Computed values

Task: estimate the DFT-r2SCAN result for MnPt2Ga in Fm-3m, cubic.
Answer: enthalpy of formation -0.6 eV atom⁻¹

Task: estimate the mTASK result for Mg5CdO6 in P-3m1 (on the lattice of Mg5ZnO6).
Answer: computed lowest direct bandgap 4.404 eV